DFT results

Sn substituting for Si at an undissociated screw dislocation in silicon in Fd3̄m (Burgers vector 1/2⟨110⟩, line along ⟨110⟩, core structure: glide set, reconstructed with a double period, one defect per 15.4 Å of line) was studied in dielectric-dependent r2SCAN hybrid on r2SCAN geometries (remark: the same calculation in r2SCAN missed its lab check), where its binding energy to the dislocation (positive if they attract, charge 0) equals 0.31 eV.